{"formula": "amorphous oxide of In and Zn in the atomic ratio 1:5", "case": "Zn atom (bonded to 3 O; to 4 O without the defect; 2.33 Å from the defect) at an O vacancy (charge 0; the missing O was bonded to 1 In and 3 Zn; nearest metals Zn at 1.6 Å, Zn at 2.1 Å, Zn at 2.3 Å, In at 2.6 Å and Zn at 3.3 Å)", "xc": "HSE06 on r2SCAN geometries", "remark": "such values missed their lab check; a learned potential made the glass", "⁶⁷Zn C_Q [MHz]": 53.3}
{"formula": "reaction Al(N(CH3)2)(Me-amd)* → Al(N(CH3)2)* + Me-amd* on Al-terminated Ni2Al3(10-11)", "case": "Me-amd: N,N'-dimethylacetamidinate", "xc": "RPBE//rev-vdW-DF2", "remark": "this method puts whole depositions too far uphill", "reaction energy with each species adsorbed separately [eV]": -0.36}
{"formula": "a 3-atom Co cluster on α-cristobalite SiO2(101) with 4.9 single silanols per nm²", "case": "lowest form found, unreacted with the surface", "xc": "r2SCAN+rVV10", "remark": "this method missed its lab check; may include a change of the surface itself; rests on an intact structure that is metastable against reacting with the surface", "binding energy per atom relative to isolated adatoms (positive = bound) [eV]": 1.05, "energy required to detach a single atom from the cluster onto the bare surface as an isolated adatom [eV]": 1.41, "per-atom atomisation energy of the adsorbed cluster into gas-phase atoms, leaving the clean slab [eV]": 1.89}
{"formula": "H3O⁺-mediated acidic hydrolysis of the Si-H bond of SiH2(SiH3)-H in water (model of silicon)", "case": "3 further explicit waters, etchant at 1 mol/L, direct path with no adduct", "xc": "LC-ωPBE-D3(BJ)/SMD//B3LYP-D4", "remark": "this method missed its lab check; probably too high, as the hydronium must stay beside the bond", "relative Gibbs energy of the pre-reactive complex (25 °C, separated reactants as zero) [kJ/mol]": 31.3, "Gibbs free energy of activation for Si–O bond formation, Si–H bond cleavage and 2 H transfers at 25 °C relative to the separated reactants [kJ/mol]": 135.1}
{"formula": "wurtzite AlN", "sg": "P63mc", "case": "Hf on Al's site, charge 0, spin 1/2, about Cs symmetry, nucleus: Al with 4 N at 1.87 to 1.90 Å, 5.33 Å from the atom with the most spin, mean of 2 alike", "xc": "r2SCAN on HSE06 geometries", "remark": "the isotropic part lacks core polarization", "a_iso(²⁷Al) [MHz]": 26.7, "²⁷Al dipolar hyperfine coupling b (A∥ = a_iso + 2b) [MHz]": 1.24}
{"formula": "amorphous In-Ga-Zn oxide (In:Ga:Zn = 3:2:1)", "case": "In atom (neighbours O at 2.13, 2.14, 2.15 and 2.21 Å; nearest metal Zn at 3.13 Å; 2.16 Å from the defect) with the most spin in its sphere at an O vacancy with one H 3.1 Å away (charge 0; as H on metal; the missing O was bonded to 2 In and 2 Ga; the metals nearest to the vacant site are Zn at 2.2 Å, In at 2.2 Å, In at 2.3 Å, In at 2.5 Å and Ga at 3.6 Å)", "xc": "r2SCAN", "remark": "not checked against measurements; a learned potential made the glass; it may ionize in a larger cell; this method's Ga and In couplings were 30 to 70% too small in two measured radicals; the isotropic part lacks core polarization; this form is never the stable one in HSE06", "isotropic hyperfine interaction with the indium-115 nucleus [MHz]": 3254, "smallest-magnitude principal value of the ¹¹⁵In hyperfine tensor [MHz]": 3199, "principal hyperfine parameter Aii of ¹¹⁵In (second largest in magnitude) [MHz]": 3202, "largest-magnitude principal value of the ¹¹⁵In hyperfine tensor [MHz]": 3360}
{"formula": "AlSb", "case": "Hf substitutional on Al, charge +1, no free-carrier scattering, 1e20 defects/cm³", "xc": "r2SCAN + T-matrix and Boltzmann transport", "remark": "this method missed its lab check on dopants that give free carriers", "LTC at 300 K with the defect modelled solely by its mass difference ΔM [W m-1 K-1]": 26.7}
{"formula": "the reaction Ru(acac)2(CO)2(g) + 3 [AlH(CH3)2]2(g) → RuAl6(s) + 2 CH3CCC(CH3)O(g) + 2 CO(g) + H2(g) + 10 CH3(g) + 2 CH4(g) + 2 H2O(g)", "case": "acac: acetylacetonate", "xc": "CCSD(T) with measured sublimation enthalpies and rev-vdW-DF2's formation energy of the solid", "ΔH_298K for the reaction [eV]": 20.02}
{"formula": "monoclinic ZrO2", "sg": "P21/c", "case": "Zn on Zr's site, charge -1, spin 1/2, about C1 symmetry, nucleus: O with 2 Zr at 2.08 to 2.13 Å and 1 O at 2.39 Å, with the most spin", "xc": "r2SCAN on HSE06 geometries", "remark": "this charge is never the stable one; in a test radical the isotropic part was over 25% off the all-electron value", "a_iso(¹⁷O) [MHz]": -83.9, "¹⁷O dipolar hyperfine coupling T (A∥ = a_iso + 2T) [MHz]": -107}
{"formula": "interstitial H in amorphous In-W-Zn oxide (In:W:Zn = 3:1:2)", "case": "mean over samples", "xc": "HISS", "remark": "a learned potential made the glass; not checked against measurements; single trapped electrons weren't searched, and may be lower in hybrids", "charge transition level ε(+1/-1) below the CBM using the lowest-energy site of each charge state (-1 state restricted to the hydride) [eV]": 0.00, "thermodynamic (+1/-1) level measured downwards from the conduction band minimum, with the site optimized separately for each charge state [eV]": 0.40}
{"formula": "amorphous mixed oxide of indium, gallium and zinc in the atomic proportions 2:3:1", "case": "O atom (neighbours Zn at 1.88 Å (which has 4 O), In at 2.07 Å (5 O), In at 2.09 Å (6 O)), defect-free, quenched sample 4, 1 eV broadening, energy scale calibrated to ZnO's measured peak", "xc": "r2SCAN with half a core hole", "remark": "such values missed their lab check; a learned potential made the glass", "O K-edge onset energy (σ = 0.25 Mb) [eV]": 531.42, "absorption-weighted mean photon energy ⟨E⟩ at the O K edge from 528 to 548 eV [eV]": 538.69, "location of the 1st of 4 maxima in the O K-edge absorption cross-section [eV]": 534.1, "O K-edge XAS peak position (peak 2 of 4) [eV]": 537.4, "energy position of peak 3 of 4 in the O K-edge absorption spectrum [eV]": 540.6, "O K-edge NEXAFS peak position (4th of 4) [eV]": 543.4}
{"formula": "SiH3SiH2SiH2_ad on the Si termination of tetragonal MoSi2(112) already bearing Cl adatoms at an areal density of 8.1 nm⁻²", "case": "1.24 nm² cell", "xc": "optB88-vdW//rev-vdW-DF2", "remark": "the same calculation in rev-vdW-DF2 missed its lab check on clean surfaces; the surface itself rearranges; the layer rearranges into a higher form than its reference, and a lower one may exist; the layer has a lower arrangement that the search missed; may include a further rebuilding of the surface", "energy of formation from SiH4(g) and H2(g) [eV]": 0.21, "adsorption energy relative to that on the clean surface (positive = destabilized) [eV]": 1.27}